[LDA (VWN)] MnRh₂Sb (manganese rhodium antimonide) (No. 225), in the unit cell of MnCo₂Sb: N(E) within ~0.2 eV of E_F = 0.993 states/eV per atom, ⟨v_F⟩ = 2.702 10⁵ m/s, near-E_F spin polarization = -41.22 %, largest atomic spin magnetic moment = 3.469 μB
[r2SCAN] ZnAgRhH₆ (zinc silver rhodium hydride) (No. 216): calculated energy gap = 1.8 eV
[LDA] K4CuP2S8 (P-1) (remark: doubtful: it includes the strain energy of another functional's geometry): E_form = -0.9 eV per atom
[DD-RSH-CAM] ilmenite LN, (0001)-plane biaxial strain: +1%: calculated E_g (direct) = 6.886 eV [measured: unstrained LiNbO3 (R3c): smallest direct gap 3.8 eV (single crystal, optical absorption)]
[QSGW] K2NiF4-type barium orthostannate: calculated E_g (direct) = 6.042 eV
[PET-OMat-S (machine-learned potential)] Ga7NP3Sb3 (R3m) (remark: without LO-TO splitting): ω_max(Γ) = 543 cm⁻¹
[HISS] Zn2STe (P3m1): calculated energy gap = 1.6 eV [measured: ZnS0.5Te0.5 (alloy): band gap 2.36 eV]
[r2SCAN] ordered PbHg₀.₅Zn₁.₅Te₃ (No. 156): E_form = -0.4 eV per atom
[r2SCAN] BaGeF₄ (No. 123): E_form = -3.0 eV per atom
[LDA] Mg6TiO8 (Fm-3m), +1.5% uniaxial strain along [001]: lowest zone-centre optic mode frequency (negative when imaginary) = 188.1 cm⁻¹
[Hartree-Fock+SOC] Mg5Se3Te2 (R3m): calculated energy gap = 7.8 eV
[PBEsol] Pd5Pt (P4/mmm): N(E) within ~0.2 eV of E_F = 2.106 states/eV per atom, Hill-averaged shear modulus G_H = 56.37 GPa, modulus of elasticity (Hill average) = 155.7 GPa, C11 = 308.6 GPa, C12 = 152.1 GPa, C13 = 197.1 GPa
[PET-OMat-S (machine-learned potential)] FeIr₅ intermetallic (No. 65), uniaxially strained by +1.2% along [100]: average volume per atom = 14 Å³ per atom
[GAM] YCd₂NbO₆ (yttrium cadmium niobium oxide) (No. 146): mean high-frequency relative permittivity = 4.998, directionally averaged long-wavelength refractive index = 2.236, double refraction (n_e − n_o) = -0.080
[PBEsol] HgGa4P4Te (R3m): N(E) within ~0.2 eV of E_F = 0.081 states/eV per atom
[r2SCAN] KAgSnCl6 (P312): lowest zone-centre optic mode frequency (negative when imaginary) = 17.15 cm⁻¹
[OFR2] NiPt2Co (P4/mmm): magnetic moment = 0.9 Bohr magnetons per atom
[r2SCAN] AcZn2PN4 (I-42m), +0.75% biaxial strain in the (100) plane: cell parameter along the c axis = 7.146 Å, calculated density = 7.338 g/cm3, average nearest-neighbor distance ⟨d_NN⟩ = 1.888 Å, shortest Ac–X distance (X in the first shell) = 2.580 Å, longest Ac–neighbour distance in the first coordination sphere = 2.580 Å, lattice strain Δd/d_0 of the (100) planes = -0.686 %
[r2SCAN] PtNi₂Co₃ intermetallic (No. 123): magnetic moment = 1.3 Bohr magnetons per atom
[r2SCAN+D3(BJ)] 1T-titanium diselenide, uniaxially strained by +2.4% along [112̄0]: N(E) within ~0.2 eV of E_F = 0.222 states/eV per atom, ⟨v_F⟩ = 3.021 10⁵ m/s, ΔE vs. the undeformed cell = 4.234 meV per atom, uniaxial normal stress (compression negative) = 2.513 GPa
[PBEsol] BeTe (F-43m), +2.25% shear strain between [110] and [001]: ΔE vs. the undeformed cell = 1.758 meV per atom, tangential stress = 1.137 GPa
[rVV10] SiSe2F5 (C2/m): N(E) within ~0.4 eV of E_F = 0.155 states/eV per atom, Hill-averaged shear modulus G_H = 17.04 GPa, modulus of elasticity (Hill average) = 44.19 GPa, Poisson's ratio (Voigt–Reuss–Hill average) = 0.296
[OFR2] AgYS₂ (silver yttrium sulfide) (No. 141): average electron effective mass = 0.27 m_0
[SCAN0] ScCuTe2 (P-421m): average volume per atom = 25 Å³ per atom